Calculated properties

r2SCAN+rVV10 gives CsLiZn2Br6 [No. 1] a cell volume per atom of 30 A^3/atom.